When the (010) surface of Al5As3Sb2 [Cm] (8.3 Å film) is calculated with DFT-HSE06, the E_vac − E_CBM is 4.02 eV.
When an isolated sheet of S1 Se1 W1 [Pnma] (number of layers: 3) is calculated with r2SCAN+D3(BJ), the E_vac − E_CBM is 3.82 eV.
When an isolated sheet of Ga1 In2 Se2 Te1 [Cm] (1 monolayer) is calculated with HSE06+D3 (remark: doubtful), the E_vac − E_CBM is 3.79 eV.
We ran vdW-DF2 on the (1 0 0) Cd1 Pb1 Sn1 Te3 surface [Imm2] (film thickness 8.8 Å) and found that its E_vac − E_CBM is 4.69 eV.
We ran DFT-HSE06 on an isolated sheet of ordered WSe0.5Te1.5 [P21/m] (1 monolayer) (remark: doubtful) and found that its E_vac − E_CBM is 3.66 eV.
We ran rev-vdW-DF2 on an isolated sheet of Al1 In1 S2 Se1 [Cmc21] (1 monolayer) and found that its E_vac − E_CBM is 4.92 eV.
We ran DFT-HSE06 on the (0 1 0) Cs1 Mg1 Te2 Tl1 surface [C2/m] (film thickness 9.4 Å) and found that its E_vac − E_CBM is 2.14 eV.
We ran TM on the (010) surface of Sn5Se4 [P21/c] (11.4 Å film) and found that its E_vac − E_CBM is 4.16 eV.
We ran DFT-PBEsol on the (11-20) surface of CaCdPH [P63mc] (10.5 Å film) and found that its E_vac − E_CBM is 3.05 eV.
We ran DFT-HSE06 on the (11-20) Mg2 Pb3 S3 Se2 surface [R-3m] (film thickness 8.0 Å) and found that its E_vac − E_CBM is 2.97 eV.
We ran DFT-HSE06 on the (11-20) As1 I1 Sr2 surface [R-3m] (film thickness 9.1 Å) and found that its E_vac − E_CBM is 2.18 eV.
We ran MS0 on the (11-20) Cr1 F6 Sr1 surface [R-3m] (film thickness 10.7 Å) and found that its E_vac − E_CBM is 7.73 eV.
When the (110) surface of Cd2SeTe [I-42d] (4.4 Å film) is calculated with TASK, the E_vac − E_CBM is 2.68 eV.
We ran DFT-r2SCAN on the (10-10) surface of Al3PAs2 [P63mc] (10.3 Å film) and found that its E_vac − E_CBM is 3.76 eV.
We ran DFT-HSE06 on the (1 0 0) As1 Fr1 Na2 S4 surface [I-42m] (film thickness 7.2 Å) and found that its E_vac − E_CBM is 2.71 eV.
We ran r2SCAN+D3(BJ) on an isolated sheet of In1 Si1 Te3 [P-31m] (number of layers: 2) and found that its E_vac − E_CBM is 4.49 eV.
We ran DFT-r2SCAN on the (1 1 0) S1 Sc1 Se1 surface [P-1] (film thickness 11.5 Å) and found that its E_vac − E_CBM is 4.60 eV.
When a sheet of BiSF [P3m1] (1 layer) is calculated with r2SCAN+D3(BJ) (remark: doubtful), the E_vac − E_CBM is 4.95 eV.
When the (1 1 0) Ca1 Sn1 Sr1 surface [F-43m] (film thickness 10.9 Å) is calculated with TASK, the E_vac − E_CBM is 1.78 eV.
When the (010) surface of Rb2TiBr4I2 [C2/m] (11.2 Å film) is calculated with AM05, the E_vac − E_CBM is 4.46 eV.
When a sheet of PdSeO3 [C2/m] (1 layer) is calculated with r2SCAN+rVV10, the E_vac − E_CBM is 4.38 eV.
When the (001) surface of Sr4CaO5 [I4/m] (7.6 Å film) is calculated with DFT (LDA), the E_vac − E_CBM is 1.49 eV.
When the (0 0 1) surface of lanthanum scandium oxide (LaScO3) [P21/m] (film thickness 6.4 Å) is calculated with r2SCAN+rVV10, the E_vac − E_CBM is 1.67 eV.
When the (1 0 0) Ba1 Ge1 Li2 O4 surface [I-42m] (film thickness 13.4 Å) is calculated with HISS+SOC, the E_vac − E_CBM is 2.22 eV.